{"formula": "Ag3Cu2Al5", "sg": "Cm", "case": "Si substituting for Al (next to 1 Ag, 6 Al and 5 Cu), 1 in 15", "xc": "r²SCAN", "ΔE_sub [eV]": 0.8}
{"formula": "Pd5SnSe", "sg": "P4/mmm", "case": "Pb substituting for Sn, 1 in 4", "xc": "rev-vdW-DF2", "remark": "doubtful: it includes the strain energy of another functional's geometry", "ΔE_sub [eV]": 0.8}
{"formula": "PdTi4S8", "sg": "C2/m, no. 12", "case": "P replacing S (site 1 of 3), 1 of 16 replaced", "xc": "r2SCAN+SOC", "remark": "doubtful: it includes the strain energy of another functional's geometry", "ΔE_sub [eV]": 1.5}
{"formula": "CoPtO2", "sg": "R-3m, no. 166", "case": "Sb replacing Co, 1 of 7 replaced", "xc": "r²SCAN", "remark": "doubtful", "ΔE_sub [eV]": 3.3}